## zinc-blende GaAs (space group F4̄3m), W_Ga, charge +1, spin 1, about Td symmetry, nucleus: As with 4 Ga at 2.45 to 2.46 Å, 4.72 Å from the atom with the most spin, mean of 12 alike
HSE results
remark: the isotropic part lacks core polarization; in a test radical the isotropic part was over 25% off the all-electron value
principal ⁷⁵As hyperfine value (smallest in size): 1.45 MHz
principal ⁷⁵As hyperfine value (middle in size): 2.16 MHz
principal ⁷⁵As hyperfine value (largest in size): 2.99 MHz